Calculated properties

HSE06+D3(BJ)//r²SCAN+rVV10 gives Co_4 on α-cristobalite SiO2(101) with 4.9 F/nm² (lowest-energy isomer identified, without surface reaction) (remark: the same calculation in r2SCAN+rVV10 missed its lab check; rests on an intact structure that is metastable against reacting with the surface; the flat form isn't level) an energy gain per atom on clustering of isolated adatoms (positive if clustering is favourable) of 1.30 eV, an average energy per atom needed to remove all atoms of the cluster from the surface to vacuum as free atoms of 1.38 eV and a fragmentation energy, N → 2 + 2 atoms, both fragments adsorbed of 2.17 eV.

r²SCAN+rVV10 gives a 3-atom Co cluster on Si(100)-(2×1), with one H on each dimer atom (lowest form found, including any reaction with the surface) (remark: this method missed its lab check; an atom lies within the surface; it reacts with the surface, and a lower structure may well be missing) an energy gain per atom on clustering of isolated adatoms (positive if clustering is favourable) of 0.20 eV and an average energy per atom needed to remove all atoms of the cluster from the surface to vacuum as free atoms of 3.69 eV.

DFT-PBEsol predicts that a cluster of 2 Nb atoms on a 1L h-BN sheet (lowest-energy isomer identified, without surface reaction) (remark: the same calculation in r2SCAN+rVV10 missed its lab check) has an energy gain per atom on clustering of isolated adatoms (positive if clustering is favourable) of 2.27 eV, an E_(N−1) + E1 − EN (adsorbed clusters and isolated adatom) of 4.54 eV and a formation energy per atom with respect to bulk metal of 4.32 eV.

RPBE gives Mo_4 on TiN(111) with the next N plane completely substituted by NH groups (lowest-energy isomer identified, without surface reaction) (remark: the same calculation in r2SCAN+rVV10 missed its lab check; rests on an intact structure that is metastable against reacting with the surface; an idealized termination) an energy gain per atom on clustering of isolated adatoms (positive if clustering is favourable) of 0.88 eV, an E_(N−1) + E1 − EN (adsorbed clusters and isolated adatom) of 1.79 eV, a formation energy per atom with respect to bulk metal of 2.31 eV, an average energy per atom needed to remove all atoms of the cluster from the surface to vacuum as free atoms of 3.34 eV and a fragmentation energy, N → 2 + 2 atoms, both fragments adsorbed of 2.83 eV.

DFT-PBEsol predicts that a 2-atom indium nucleus on clean θ-TaN(0001) (Ta-terminated) (lowest-energy isomer identified, without surface reaction) (remark: the same calculation in r2SCAN+rVV10 missed its lab check) has an energy gain per atom on clustering of isolated adatoms (positive if clustering is favourable) of 0.17 eV, an E_(N−1) + E1 − EN (adsorbed clusters and isolated adatom) of 0.33 eV and an average energy per atom needed to remove all atoms of the cluster from the surface to vacuum as free atoms of 3.50 eV.

r²SCAN+rVV10 predicts that a 5-atom Co cluster on Ru(0001), with a quarter layer of O in hcp hollows (2×2) (lowest form found, unreacted with the surface) (remark: this method missed its lab check; rests on an intact structure that is metastable against reacting with the surface; the slab's magnetism may be an artefact) has an energy gain per atom on clustering of isolated adatoms (positive if clustering is favourable) of 0.57 eV, an average energy per atom needed to remove all atoms of the cluster from the surface to vacuum as free atoms of 4.00 eV and a fragmentation energy, N → 3 + 2 atoms, both fragments adsorbed of 0.46 eV.

DFT-PBEsol predicts that Mo_4 cluster adsorbed on Cu(111) (lowest-energy isomer identified, without surface reaction) (remark: the same calculation in r2SCAN+rVV10 missed its lab check) has an energy gain per atom on clustering of isolated adatoms (positive if clustering is favourable) of 2.21 eV, an E_(N−1) + E1 − EN (adsorbed clusters and isolated adatom) of 2.63 eV, a formation energy per atom with respect to bulk metal of 2.05 eV, an average energy per atom needed to remove all atoms of the cluster from the surface to vacuum as free atoms of 5.07 eV and a fragmentation energy, N → 2 + 2 atoms, both fragments adsorbed of 1.94 eV.

rev-vdW-DF2 gives an adsorbed rhodium cluster of 6 atoms on single-layer MoSe2 (lowest-energy isomer identified, without surface reaction) (remark: the same calculation in r2SCAN+rVV10 missed its lab check) an energy gain per atom on clustering of isolated adatoms (positive if clustering is favourable) of 1.02 eV, an E_(N−1) + E1 − EN (adsorbed clusters and isolated adatom) of 1.67 eV, a formation energy per atom with respect to bulk metal of 2.09 eV and an average energy per atom needed to remove all atoms of the cluster from the surface to vacuum as free atoms of 4.02 eV.

r²SCAN+rVV10 predicts that Cu_6 cluster adsorbed on Ag(111) (lowest-energy isomer identified, without surface reaction) (remark: this method missed its lab check) has an energy gain per atom on clustering of isolated adatoms (positive if clustering is favourable) of 0.51 eV, an E_(N−1) + E1 − EN (adsorbed clusters and isolated adatom) of 0.71 eV, a formation energy per atom with respect to bulk metal of 0.88 eV, an average energy per atom needed to remove all atoms of the cluster from the surface to vacuum as free atoms of 3.26 eV, a fragmentation energy, N → 4 + 2 atoms, both fragments adsorbed of 1.16 eV and a fragmentation energy, N → 3 + 3 atoms, both fragments adsorbed of 1.28 eV.

DFT-PBEsol gives a 5-atom ruthenium nucleus on clean WC(0001) (W-terminated) (lowest-energy isomer identified, without surface reaction) (remark: the same calculation in r2SCAN+rVV10 missed its lab check) an energy gain per atom on clustering of isolated adatoms (positive if clustering is favourable) of 0.35 eV, a formation energy per atom with respect to bulk metal of 0.39 eV, an average energy per atom needed to remove all atoms of the cluster from the surface to vacuum as free atoms of 7.37 eV and a fragmentation energy, N → 3 + 2 atoms, both fragments adsorbed of 0.88 eV.

DFT-PBEsol predicts that Ir_2 on clean rutile TiO2(110) (lowest-energy isomer identified, without surface reaction) (remark: the same calculation in r2SCAN+rVV10 missed its lab check; depends on the slab's thickness) has an energy gain per atom on clustering of isolated adatoms (positive if clustering is favourable) of 1.46 eV, an E_(N−1) + E1 − EN (adsorbed clusters and isolated adatom) of 2.93 eV, a formation energy per atom with respect to bulk metal of 3.66 eV and an average energy per atom needed to remove all atoms of the cluster from the surface to vacuum as free atoms of 4.72 eV.

HSE06+D3(BJ)//r²SCAN+rVV10 gives an adsorbed niobium cluster of 6 atoms on single-layer MoS2 (lowest-energy isomer identified, without surface reaction) (remark: the same calculation in r2SCAN+rVV10 missed its lab check) an energy gain per atom on clustering of isolated adatoms (positive if clustering is favourable) of 1.91 eV and an average energy per atom needed to remove all atoms of the cluster from the surface to vacuum as free atoms of 4.77 eV.